Ca2NiTeO6 (space group P21/c, monoclinic), at 600 kelvin
functional: r²SCAN+U
50% quantile of the κ_L-weighted phonon frequency distribution: 78 cm⁻¹
90% quantile of the κ_L-weighted phonon frequency distribution: 200 cm⁻¹

olivine-type CaMgGeO4, at 600 kelvin
functional: DFT-r2SCAN
50% quantile of the κ_L-weighted phonon frequency distribution: 71 cm⁻¹
90% quantile of the κ_L-weighted phonon frequency distribution: 191 cm⁻¹

BaY2O4 (space group Fd-3m), at 300 K
functional: DFT-r2SCAN
50% quantile of the κ_L-weighted phonon frequency distribution: 56 cm⁻¹
90% quantile of the κ_L-weighted phonon frequency distribution: 152 cm⁻¹

Zn2Sn3O8 (space group C2/m, monoclinic), at 300 kelvin
functional: DFT-r2SCAN
50% quantile of the κ_L-weighted phonon frequency distribution: 57 cm⁻¹
90% quantile of the κ_L-weighted phonon frequency distribution: 125 cm⁻¹

ordered Sc2Se0.5S2.5 (space group C2/m, monoclinic), at 300 kelvin
functional: DFT-r2SCAN
50% quantile of the κ_L-weighted phonon frequency distribution: 66 cm⁻¹
90% quantile of the κ_L-weighted phonon frequency distribution: 167 cm⁻¹

BaAl2Te4 (space group P4/nbm, tetragonal), at 300 kelvin
functional: r²SCAN+rVV10
50% quantile of the κ_L-weighted phonon frequency distribution: 33 cm⁻¹
90% quantile of the κ_L-weighted phonon frequency distribution: 295 cm⁻¹

HfSnS4 (space group P2/m), at 300 K
functional: r²SCAN+rVV10
50% quantile of the κ_L-weighted phonon frequency distribution: 36 cm⁻¹
90% quantile of the κ_L-weighted phonon frequency distribution: 108 cm⁻¹

ordered SrSe0.75S0.25 (space group R-3m, rhombohedral), at 300 kelvin
functional: r²SCAN+rVV10
50% quantile of the κ_L-weighted phonon frequency distribution: 69 cm⁻¹
90% quantile of the κ_L-weighted phonon frequency distribution: 118 cm⁻¹

Ba4AgAuO6 (space group Cmcm, orthorhombic), at 600 kelvin
functional: DFT-r2SCAN
50% quantile of the κ_L-weighted phonon frequency distribution: 43 cm⁻¹
90% quantile of the κ_L-weighted phonon frequency distribution: 142 cm⁻¹

B2SeS2 (space group I41md, tetragonal), at 600 kelvin
functional: DFT-r2SCAN
50% quantile of the κ_L-weighted phonon frequency distribution: 63 cm⁻¹
90% quantile of the κ_L-weighted phonon frequency distribution: 263 cm⁻¹

Sr3Ni2O5 (space group Immm, orthorhombic), at 600 kelvin
functional: r²SCAN+U
50% quantile of the κ_L-weighted phonon frequency distribution: 80 cm⁻¹
90% quantile of the κ_L-weighted phonon frequency distribution: 257 cm⁻¹

Dy3NiGaS7 (space group P63), at 600 K
functional: DFT-r2SCAN
50% quantile of the κ_L-weighted phonon frequency distribution: 35 cm⁻¹
90% quantile of the κ_L-weighted phonon frequency distribution: 87 cm⁻¹

Cu2ZnSnS4 (space group I-42m), at 600 K
functional: DFT-r2SCAN
50% quantile of the κ_L-weighted phonon frequency distribution: 38 cm⁻¹
90% quantile of the κ_L-weighted phonon frequency distribution: 82 cm⁻¹

Ga2Al2Sb2O9 (space group Pbam, orthorhombic), at 300 kelvin
functional: DFT-r2SCAN
50% quantile of the κ_L-weighted phonon frequency distribution: 48 cm⁻¹
90% quantile of the κ_L-weighted phonon frequency distribution: 354 cm⁻¹

BaRuCl6 (space group C2/c, monoclinic), at 300 kelvin
functional: r²SCAN+rVV10
50% quantile of the κ_L-weighted phonon frequency distribution: 26 cm⁻¹
90% quantile of the κ_L-weighted phonon frequency distribution: 56 cm⁻¹

HP-(VO)2P2O7, at 600 kelvin
functional: r²SCAN+U
50% quantile of the κ_L-weighted phonon frequency distribution: 71 cm⁻¹
90% quantile of the κ_L-weighted phonon frequency distribution: 361 cm⁻¹

NiMn2O6 (space group P-31m), at 300 K
functional: r²SCAN+U
50% quantile of the κ_L-weighted phonon frequency distribution: 107 cm⁻¹
90% quantile of the κ_L-weighted phonon frequency distribution: 237 cm⁻¹

CaLa2S2F4 (space group I4/mmm, tetragonal), at 300 kelvin
functional: DFT-r2SCAN
50% quantile of the κ_L-weighted phonon frequency distribution: 67 cm⁻¹
90% quantile of the κ_L-weighted phonon frequency distribution: 191 cm⁻¹

CuAlCr4Te8 (space group F-43m, cubic), at 600 kelvin
functional: r²SCAN+rVV10
50% quantile of the κ_L-weighted phonon frequency distribution: 37 cm⁻¹
90% quantile of the κ_L-weighted phonon frequency distribution: 76 cm⁻¹

La3MnGaSe7 (space group P63), at 600 K
functional: r²SCAN+rVV10
50% quantile of the κ_L-weighted phonon frequency distribution: 29 cm⁻¹
90% quantile of the κ_L-weighted phonon frequency distribution: 74 cm⁻¹

Sr2CuO2Cl (space group R-3m), at 300 K
functional: DFT-r2SCAN
50% quantile of the κ_L-weighted phonon frequency distribution: 64 cm⁻¹
90% quantile of the κ_L-weighted phonon frequency distribution: 143 cm⁻¹

Rb3VO(CO3)(O2)2 (space group Cm, monoclinic), at 300 kelvin
functional: DFT-r2SCAN
50% quantile of the κ_L-weighted phonon frequency distribution: 33 cm⁻¹
90% quantile of the κ_L-weighted phonon frequency distribution: 78 cm⁻¹

Ca3TeSe2 (space group P-3m1, trigonal), at 600 kelvin
functional: r²SCAN+rVV10
50% quantile of the κ_L-weighted phonon frequency distribution: 58 cm⁻¹
90% quantile of the κ_L-weighted phonon frequency distribution: 123 cm⁻¹

AgPtTeO6 (space group C2/c, monoclinic), at 300 kelvin
functional: DFT-r2SCAN
50% quantile of the κ_L-weighted phonon frequency distribution: 65 cm⁻¹
90% quantile of the κ_L-weighted phonon frequency distribution: 153 cm⁻¹

LaGaSe2 (space group Pm, monoclinic), at 600 kelvin
functional: r²SCAN+rVV10
50% quantile of the κ_L-weighted phonon frequency distribution: 50 cm⁻¹
90% quantile of the κ_L-weighted phonon frequency distribution: 112 cm⁻¹

TlGdSe2 (space group R-3m), at 300 K
functional: r²SCAN+rVV10
50% quantile of the κ_L-weighted phonon frequency distribution: 39 cm⁻¹
90% quantile of the κ_L-weighted phonon frequency distribution: 142 cm⁻¹

CuMg14AlO16 (space group Pmmm, orthorhombic), at 600 kelvin
functional: DFT-r2SCAN
50% quantile of the κ_L-weighted phonon frequency distribution: 103 cm⁻¹
90% quantile of the κ_L-weighted phonon frequency distribution: 410 cm⁻¹

LaTmO3 (space group Pnma), at 300 K
functional: DFT-r2SCAN
50% quantile of the κ_L-weighted phonon frequency distribution: 48 cm⁻¹
90% quantile of the κ_L-weighted phonon frequency distribution: 221 cm⁻¹

Ba2Lu2O5 (space group Ima2, orthorhombic), at 600 kelvin
functional: DFT-r2SCAN
50% quantile of the κ_L-weighted phonon frequency distribution: 37 cm⁻¹
90% quantile of the κ_L-weighted phonon frequency distribution: 187 cm⁻¹

AgSbS2 (space group Pnma, orthorhombic), at 300 kelvin
functional: r²SCAN+rVV10
50% quantile of the κ_L-weighted phonon frequency distribution: 29 cm⁻¹
90% quantile of the κ_L-weighted phonon frequency distribution: 151 cm⁻¹

TiRhSn (space group Cm, monoclinic), at 600 kelvin
functional: DFT-r2SCAN
50% quantile of the κ_L-weighted phonon frequency distribution: 59 cm⁻¹
90% quantile of the κ_L-weighted phonon frequency distribution: 129 cm⁻¹

BaSnO2 (space group P21/c, monoclinic), at 300 kelvin
functional: DFT-r2SCAN
50% quantile of the κ_L-weighted phonon frequency distribution: 35 cm⁻¹
90% quantile of the κ_L-weighted phonon frequency distribution: 353 cm⁻¹